At the DD-PBE0 level, one excess H₂O, molecular or hydrolysed into two hydroxyls, in a-GaZnO (Ga:Zn = 2:1) (mean of void-adjacent sites) (remark: a learned potential made the glass; not checked against measurements, and a related check on crystals missed) shows an energy as two hydroxyls less that as the whole molecule of -0.25 eV.
At the HSE06 (relaxed in HSE06) level, one added water molecule (whole or as two hydroxyls) in amorphous In-Ga oxide (In:Ga = 1:5) (at a site beside a void where it rests at charge 0 as two hydroxyls, with O bonded to Ga at 1.92 Å, In at 2.15 Å, and O bonded to Ga at 1.95 Å, In at 2.18 Å) (remark: a learned potential made the glass; not checked against measurements, and a related check on crystals missed; one site in one model; includes a lasting rearrangement of the glass) shows an energy as two hydroxyls less that as the whole molecule of -0.23 eV.
According to DD-PBE0, one excess H₂O, molecular or hydrolysed into two hydroxyls, in a-GaZnO (Ga:Zn = 1:2) (mean of void-adjacent sites) (remark: a learned potential made the glass; not checked against measurements, and a related check on crystals missed) has an energy as two hydroxyls less that as the whole molecule of -0.47 eV.